Relaxed structures from a DFT study of interstitial O near the interface of SiO2 on Si0.75Ge0.25(001) strained to Si

They can include metastable forms and reference structures, such as a clean host or a free molecule. Learned potentials proposed many of the starting structures, and made any amorphous part.

A periodic cell (Ge40H12O139Si226), relaxed in HSE06:
417
Lattice="10.8886 10.8886 0 -10.8886 10.8886 0 0.5327 0.1803 30.2467" pbc="T T T"
O 2.869 8.147 0.19
O -8.061 8.199 0.169
O -2.547 2.701 0.28
O -2.569 13.615 0.283
Si 1.061 12.45 0.403
Si 1.685 7.08 0.618
Si -6.939 9.317 0.643
Si -6.468 15.011 0.639
Si 4.364 15.005 0.627
Si 1.668 17.993 0.599
Si -1.743 9.091 0.741
Si 4.037 9.21 0.685
Si -9.594 12.157 0.717
Si -3.431 7.361 0.784
Si 7.261 12.445 0.774
Si -3.636 12.458 0.776
Si -3.385 18.249 0.793
Si -1.719 19.999 0.764
Si -1.434 3.773 0.856
O 2.484 11.882 0.91
Si -1.488 14.713 0.879
Si 2.836 5.404 1.872
Si 2.829 16.326 1.865
Si -2.558 5.514 1.989
Si 5.65 8.129 1.994
Si -5.297 8.2 1.956
Si 0.108 8.205 1.957
Si -8.059 10.915 1.986
Si 5.663 13.636 2.033
Si -2.578 16.42 2.031
Si 0.109 19.087 1.981
Si -2.585 10.841 2.087
Si 3.027 10.831 2.051
Si 8.304 10.844 2.112
Si -5.207 13.653 2.063
Si 0.068 2.6 2.186
Si 0.034 13.544 2.171
Si 1.52 4.057 3.327
Si -6.675 6.785 3.273
Si 4.22 6.753 3.289
Si 1.478 9.569 3.326
Si -6.674 12.29 3.33
Si 1.531 14.951 3.312
Si -3.901 4.133 3.38
Si -1.175 6.811 3.372
Si -9.406 9.543 3.356
Si 6.889 9.53 3.43
Si -4.021 9.55 3.407
Si 4.306 12.259 3.404
Si -3.9 15.028 3.423
Si -1.161 17.688 3.399
Si -1.26 12.166 3.495
Si 9.626 12.166 3.525
Si 2.886 8.184 4.65
Si -8.007 8.17 4.672
Si -2.58 8.185 4.71
Si -8.005 13.639 4.728
Si 2.899 13.628 4.712
Ge 5.545 16.331 4.739
Si -2.56 19.064 4.735
Si -2.574 2.755 4.775
Ge 0.158 5.414 4.752
Ge 0.134 10.827 4.831
Ge -5.368 10.912 4.785
Si -2.562 13.634 4.777
Ge -5.35 16.324 4.777
Ge 0.174 16.283 4.766
Ge 0.135 21.705 4.845
Ge 5.584 10.889 4.85
Ge -3.935 6.834 6.141
Ge 1.551 6.836 6.125
Si -6.719 9.504 6.139
Si 4.174 9.494 6.147
Ge 1.553 17.712 6.142
Si -1.216 4.063 6.164
Si -1.267 9.481 6.181
Ge -9.363 12.275 6.161
Ge -3.947 12.293 6.177
Ge 1.53 12.278 6.152
Ge 6.978 12.298 6.214
Si -1.21 14.94 6.172
Si -6.693 14.957 6.173
Si 4.203 14.963 6.151
Ge -3.931 17.72 6.159
Si -1.256 20.364 6.204
Si -2.571 5.424 7.515
Si 2.878 5.446 7.546
Si -5.337 8.193 7.525
Si 0.124 8.156 7.523
Si 5.553 8.188 7.538
Si -8.03 10.866 7.536
Si -2.584 10.879 7.545
Si 2.859 10.866 7.531
Si -2.566 16.305 7.523
Si 2.889 16.325 7.547
Si 0.131 19.035 7.539
Si 0.128 2.729 7.555
Si 8.327 10.878 7.572
Si -5.33 13.64 7.555
Si 0.135 13.611 7.558
Si 5.559 13.647 7.551
Si 1.519 4.069 8.888
Si -1.231 6.793 8.869
Si 4.211 6.828 8.912
Si -3.962 9.529 8.889
Si 1.489 9.507 8.879
Si 6.928 9.53 8.897
Si -6.696 12.267 8.87
Si -1.245 12.258 8.911
Si 4.193 12.27 8.864
Si 9.656 12.263 8.927
Si -3.925 14.963 8.896
Si 1.525 14.951 8.89
Si 6.963 14.97 8.893
Si -1.229 17.675 8.88
Si 4.214 17.72 8.907
Si 1.494 20.394 8.887
Si -2.587 8.157 10.216
Si -2.587 19.043 10.221
Ge 0.122 5.409 10.264
Si 2.852 8.196 10.276
Ge -5.353 10.909 10.266
Ge 0.117 10.857 10.283
Ge 5.535 10.914 10.266
Si -8.001 13.625 10.266
Si -2.584 13.627 10.295
Si 2.889 13.621 10.268
Si 8.304 13.633 10.295
Ge -5.302 16.324 10.283
Ge 0.128 16.292 10.268
Ge 5.588 16.329 10.283
Si 2.857 19.082 10.28
Ge 0.126 21.747 10.293
Si -1.284 9.472 11.631
Si 9.605 9.473 11.633
Si -1.229 4.068 11.693
Ge -3.906 6.83 11.694
Ge 1.516 6.79 11.678
Si -6.719 9.568 11.673
Si 4.167 9.571 11.669
Ge -9.345 12.256 11.677
Ge -3.994 12.301 11.708
Ge 1.537 12.253 11.672
Ge 6.894 12.306 11.707
Si -6.662 14.954 11.679
Si -1.227 14.952 11.693
Si 4.227 14.956 11.677
Ge -3.909 17.716 11.696
Ge 1.518 17.678 11.68
Si 0.15 2.718 13.033
Si 0.048 8.111 13.006
Si -5.336 8.235 12.989
Si 5.55 8.237 12.986
Si -2.655 10.814 12.98
Si 8.234 10.817 12.978
Si 0.151 13.604 13.035
Si 0.048 18.999 13.006
Si -2.55 5.427 13.09
Si 2.92 5.422 13.062
Si -8.022 10.9 13.13
Si 2.862 10.9 13.128
Si -2.55 16.313 13.088
Si 2.922 16.309 13.063
Si -5.357 13.673 13.159
Si 5.532 13.676 13.159
Si -1.275 12.175 14.236
Si 9.614 12.178 14.236
Si 1.425 9.435 14.311
Si 1.423 20.326 14.31
Si 1.556 4.047 14.392
Si 4.262 6.888 14.359
Si -4.009 9.523 14.414
Si 6.878 9.526 14.41
Si 1.556 14.935 14.393
Si 4.265 17.773 14.36
Si -1.247 6.804 14.485
Si 4.176 12.31 14.55
Si -3.912 15.021 14.49
Si 6.976 15.024 14.492
Si -1.247 17.692 14.484
Si -6.711 12.308 14.554
Si 0.011 10.757 15.579
Si 10.898 10.76 15.579
Si 2.807 8.158 15.697
Si -2.513 13.532 15.679
Si 8.376 13.536 15.678
Si 2.803 19.043 15.69
Ge 0.206 5.411 15.786
Ge -5.117 5.749 15.834
Ge 5.77 5.748 15.828
Si -2.63 8.214 15.797
Si 8.256 8.216 15.792
Ge 0.205 16.299 15.789
Si 3.011 2.969 15.939
Ge -5.308 10.913 15.889
Ge 5.58 10.918 15.885
Si 3.014 13.859 15.938
O 1.06 0.891 16.311
O 1.067 11.78 16.299
Si -0.818 3.628 16.952
Si -0.816 14.512 16.951
Si 4.201 4.606 17.062
Si 1.807 6.571 17.106
Si -6.933 9.611 17.076
Si 3.962 9.617 17.082
Si -1.479 9.756 17.074
Si 9.405 9.758 17.069
Si -3.591 12.052 17.131
Si 7.296 12.057 17.129
Si 4.201 15.496 17.067
Si 1.807 17.462 17.106
Si 0.798 2.022 17.441
O 2.306 2.632 17.438
Si 0.802 12.906 17.433
O 2.309 13.518 17.436
Ge -3.956 7.182 17.505
Ge 6.929 7.183 17.497
O 3.021 5.605 17.63
O -2.521 10.909 17.626
O 8.365 10.912 17.622
O 3.02 16.496 17.631
H -7.864 10.54 17.77
H 3.03 10.546 17.774
H -1.266 4.015 18.3
O -5.867 14.873 18.321
H -1.26 14.895 18.302
O 5.016 14.874 18.329
O 1.085 7.206 18.417
O -0.901 8.961 18.386
O -4.083 12.916 18.423
O 6.801 12.917 18.423
O 1.089 18.106 18.415
O -0.903 19.855 18.381
Si -5.564 8.572 18.605
Si 5.333 8.576 18.61
O 0.293 1.258 18.773
O 0.299 12.132 18.759
Si -4.572 14.306 19.088
Si 6.312 14.303 19.094
O -3.345 15.373 19.14
Si -0.264 18.576 19.149
O -3.35 4.482 19.15
O -1.311 6.432 19.206
Si -0.265 7.681 19.154
O -1.305 17.324 19.191
Si -2.887 6.031 19.392
O -4.989 9.878 19.436
Si -2.882 16.923 19.376
O 5.927 9.867 19.451
O -6.134 7.55 19.762
O 4.746 7.554 19.759
Si 0.016 12.16 20.344
Si 0.014 1.28 20.358
O 0.157 8.173 20.634
O -5.061 14.014 20.582
O 5.824 14.006 20.588
O 0.149 19.069 20.631
O -1.572 12.102 20.708
O 9.316 12.108 20.731
O 0.646 2.648 20.901
Si -5.279 10.44 20.93
Si 5.627 10.43 20.944
O 0.653 13.528 20.884
O -3.155 6.32 20.98
O -10.204 10.818 20.965
O 0.684 10.813 20.958
O -6.268 11.71 20.996
O 4.629 11.694 20.995
O -3.15 17.221 20.961
O 3.235 3.011 21.207
O 3.239 13.878 21.231
Si -6.332 7.703 21.367
Si 4.558 7.695 21.366
Si 4.694 13.246 21.447
Si -6.201 13.266 21.437
O -3.871 10.918 21.529
O 1.574 5.003 21.648
Si 0.027 9.471 21.586
O 7.025 10.921 21.56
O 1.581 15.884 21.624
Si 0.03 20.363 21.592
O 3.037 7.292 21.721
O 3.035 18.18 21.712
Si 1.769 3.384 21.787
O -5.984 9.238 21.762
O 4.923 9.224 21.773
O -1.556 9.735 21.815
O 9.339 9.742 21.839
Si -2.318 11.161 21.806
Si 8.578 11.169 21.837
Si 1.766 14.265 21.782
O -5.362 6.734 22.208
O 5.525 6.709 22.192
Si -3.883 6.133 22.42
Si -3.874 17.023 22.401
Si 2.316 16.995 22.54
Si 2.318 6.112 22.557
O -3.955 4.58 22.888
O -3.924 15.468 22.866
O 0.752 9.202 22.993
O 5.191 13.42 22.977
O -5.719 13.458 22.969
O 0.763 20.083 22.993
O -2.193 11.85 23.25
O 1.531 2.842 23.285
O 8.715 11.859 23.282
O 1.501 13.741 23.282
O 3.457 16.174 23.34
O 3.456 5.29 23.358
O -3.167 6.968 23.608
O 1.319 17.619 23.637
O -3.168 17.873 23.583
O 1.332 6.746 23.658
Si -4.719 14.412 23.812
Si 6.161 14.395 23.832
H 1.971 3.256 24.032
H 1.913 14.177 24.031
Si 0.653 8.113 24.176
Si 0.654 18.989 24.17
O -0.873 7.787 24.502
O -0.874 18.679 24.501
O -3.73 13.451 24.644
Si -2.835 12.108 24.697
Si 8.067 12.116 24.729
O 7.178 13.464 24.668
Si 3.9 5.141 24.891
Si -2.301 7.241 24.946
O 5.267 15.215 24.903
O -5.575 15.263 24.889
Si 3.88 16.027 24.88
Si -2.312 18.141 24.928
O -3.719 10.814 25.153
O 7.163 10.826 25.157
O 2.727 4.224 25.542
O 1.359 8.687 25.49
O 2.66 15.173 25.533
O 1.373 19.543 25.486
O 4.032 6.585 25.581
O 4.055 17.473 25.556
O -1.59 12.38 25.683
O 9.298 12.359 25.746
O -2.169 16.739 25.739
O -2.14 5.846 25.765
O -2.941 8.387 25.904
O 7.93 8.394 25.887
O -5.453 8.831 25.984
O 5.418 8.844 25.969
H -8.043 10.612 26.109
H 2.822 10.647 26.13
Si -4.014 9.573 26.161
Si 6.859 9.58 26.156
O 0.755 2.692 26.395
O 0.733 13.584 26.394
Si -6.352 7.657 26.667
Si 4.52 7.679 26.67
Si -8.744 9.447 26.661
Si 2.127 9.475 26.671
Si 2.026 3.577 26.845
Si -0.774 13.146 26.833
Si 2.005 14.475 26.834
Si -0.741 2.248 26.87
O -1.522 3.631 27.222
Si -1.907 5.211 27.236
O -1.553 14.527 27.195
Si -1.923 16.11 27.208
O -7.655 8.395 27.283
O 3.22 8.422 27.287
O 3.141 13.529 27.473
O -7.765 13.534 27.571
O -3.97 10.211 27.656
O 6.901 10.214 27.65
O 5.347 15.007 27.669
O -5.584 15.058 27.66
O 1.617 4.784 27.823
O -5.513 6.809 27.774
O 5.375 6.851 27.78
O 1.059 9.979 27.783
O 1.082 20.851 27.77
O 1.599 15.641 27.864
O -0.697 16.941 27.895
O -0.698 6.043 27.951
O -0.642 12.053 28.027
O -5.526 12.355 27.993
O -3.287 16.297 28.047
O -3.277 5.392 28.063
O 10.338 12.075 28.086
O 5.309 12.326 28.091
Si -6.319 13.735 28.255
Si 4.532 13.728 28.261
Si 6.03 16.323 28.341
Si -4.867 16.358 28.335
Si -4.735 11.145 28.733
Si 0.586 5.536 28.805
Si 0.045 10.775 28.758
Si 11.022 10.777 28.793
Si 6.153 11.116 28.767
Si 0.562 16.448 28.797
O -1.011 9.719 29.396
O 9.931 9.755 29.431
O 1.41 6.72 29.532
H 1.782 13.568 29.543
O 1.397 17.636 29.508
H -3.185 7.302 29.599
O 5.177 10.14 29.608
O -5.772 10.214 29.559
H -3.156 18.18 29.614
O 7.25 11.827 29.708
O -3.669 11.852 29.71
O -6.48 14.044 29.838
O 4.238 14.127 29.803
O 0.03 4.469 29.871
O -0.054 15.451 29.893
O 5.781 16.231 29.946
O -5.108 16.264 29.941
H 2.389 2.396 30.002
O -9.921 11.255 30.086
O 0.798 11.335 30.072
